{"formula": "silver orthoborate", "sg": "R3̄c, #167", "xc": "r2SCAN meta-GGA", "density [g/cm³]": 6.66, "energy above competing phases [meV/atom]": -4, "cohesive energy [eV/atom]": 4.34}
{"formula": "Ca8Y", "sg": "I4/mmm", "xc": "r2SCAN+rVV10", "density [g/cm³]": 1.83, "energy above competing phases [meV/atom]": 53, "cohesive energy [eV/atom]": 2.40, "states at Fermi level [per eV per atom]": 1.16}
{"formula": "La7Bi3N2", "sg": "I4/mmm", "xc": "r2SCAN+rVV10", "density [g/cm³]": 7.88, "energy above competing phases [meV/atom]": 39, "cohesive energy [eV/atom]": 5.11, "states at Fermi level [per eV per atom]": 0.82}
{"formula": "Pb₂Bi₂Se₅", "sg": "Pnma, #62", "xc": "HSE06 hybrid DFT", "calculated least direct gap [eV]": 1.10}